{"formula": "MnFeC2O6", "sg": "R-3", "case": "1 + 1 superlattice", "xc": "PBEsol", "remark": "not the ground state", "mass per unit volume [g cm⁻³]": 3.928, "mean NN distance [Å]": 1.462, "unit-cell edge length a [Å]": 4.714, "c [Å]": 15.21, "mean nearest-neighbour (NN) distance of iron for a coordination number of 6 [Å]": 2.114, "mean nearest-neighbour (NN) distance of manganese for a coordination number of 6 [Å]": 2.174}
{"formula": "SnGeTe₂", "sg": "No. 156", "case": "m/n superlattice, m = 3, n = 3", "xc": "PBEsol", "mass per unit volume [g cm⁻³]": 6.467, "mean NN distance [Å]": 2.951, "unit-cell edge length a [Å]": 4.290, "c [Å]": 21.58, "mean nearest-neighbour (NN) distance of germanium for a coordination number of 6 [Å]": 2.994, "mean nearest-neighbour (NN) distance of tin for a coordination number of 6 [Å]": 3.140}
{"formula": "TaNbCN", "sg": "No. 25", "case": "m/n superlattice, m = 2, n = 2", "xc": "PBE", "mass per unit volume [g cm⁻³]": 11.07, "mean NN distance [Å]": 2.243, "unit-cell edge length a [Å]": 2.875, "unit-cell edge length b [Å]": 3.009, "c [Å]": 10.39, "mean nearest-neighbour (NN) distance of niobium for a coordination number of 6 [Å]": 2.258}
{"formula": "Mo₂TeSSe₂", "sg": "No. 160", "case": "m/n superlattice, m = 2, n = 2", "xc": "PBE+D3(BJ)", "mass per unit volume [g cm⁻³]": 7.024, "mean NN distance [Å]": 2.522, "unit-cell edge length a [Å]": 3.304, "c [Å]": 76.44, "mean nearest-neighbour (NN) distance of sulfur for a coordination number of 3 [Å]": 2.424, "mean nearest-neighbour (NN) distance of tellurium for a coordination number of 3 [Å]": 2.697}
{"formula": "FeCoPt₄Ni₂", "sg": "No. 47", "case": "m/n superlattice, m = 2, n = 2", "xc": "PBEsol", "mass per unit volume [g cm⁻³]": 16.16, "mean NN distance [Å]": 2.613, "unit-cell edge length a [Å]": 3.626, "unit-cell edge length b [Å]": 5.362, "c [Å]": 10.70, "mean nearest-neighbour (NN) distance of iron for a coordination number of 12 [Å]": 2.648}
{"formula": "WMoSe₄", "sg": "No. 187", "xc": "PBE+D3(BJ)", "mass per unit volume [g cm⁻³]": 8.329, "mean NN distance [Å]": 2.530, "unit-cell edge length a [Å]": 3.278, "c [Å]": 12.76, "mean nearest-neighbour (NN) distance of selenium for a coordination number of 3 [Å]": 2.530}
{"formula": "Zr₂Mo", "sg": "No. 69", "xc": "PBE", "mass per unit volume [g cm⁻³]": 7.570, "mean NN distance [Å]": 2.715, "unit-cell edge length a [Å]": 3.382, "unit-cell edge length b [Å]": 5.169, "c [Å]": 13.97, "mean nearest-neighbour (NN) distance of zirconium for a coordination number of 14 [Å]": 3.229}
{"formula": "antiperovskite CdCNi3", "sg": "Pm-3m", "measured": "a = 3.844 Å (cubic anti-perovskite)", "xc": "PBEsol", "mass per unit volume [g cm⁻³]": 9.014, "mean NN distance [Å]": 2.063, "unit-cell edge length a [Å]": 3.811, "mean nearest-neighbour (NN) distance of cadmium for a coordination number of 12 [Å]": 2.695}
{"formula": "NaAgCl₂", "sg": "No. 59", "case": "m/n superlattice, m = 2, n = 2", "xc": "PBEsol", "mass per unit volume [g cm⁻³]": 3.985, "mean NN distance [Å]": 2.732, "unit-cell edge length a [Å]": 3.955, "unit-cell edge length b [Å]": 5.516, "c [Å]": 7.707, "mean nearest-neighbour (NN) distance of sodium for a coordination number of 6 [Å]": 2.786}
{"formula": "SnPbCSi", "sg": "Pmm2", "case": "3 + 3 superlattice", "xc": "r2SCAN", "mass per unit volume [g cm⁻³]": 6.700, "mean NN distance [Å]": 2.377, "unit-cell edge length a [Å]": 3.997, "unit-cell edge length b [Å]": 11.93, "c [Å]": 5.709, "mean nearest-neighbour (NN) distance of tin for a coordination number of 4 [Å]": 2.420}
{"formula": "Pb₂ZrTiO₆ (lead zirconate titanate 50/50)", "sg": "No. 99", "case": "m/n superlattice, m = 1, n = 1", "xc": "PBE", "mass per unit volume [g cm⁻³]": 7.559, "mean NN distance [Å]": 2.061, "unit-cell edge length a [Å]": 3.992, "c [Å]": 8.953, "mean Ti NN distance [Å]": 1.758, "mean Zr NN distance [Å]": 1.931}
{"formula": "H-phase Ti₂AlC", "measured": "density 4.11 g/cm³, a = 3.04 Å (Cr2AlC type)", "xc": "PBE", "mass per unit volume [g cm⁻³]": 3.999, "mean NN distance [Å]": 2.305, "unit-cell edge length a [Å]": 3.067, "c [Å]": 13.74, "mean nearest-neighbour (NN) distance of carbon for a coordination number of 6 [Å]": 2.109}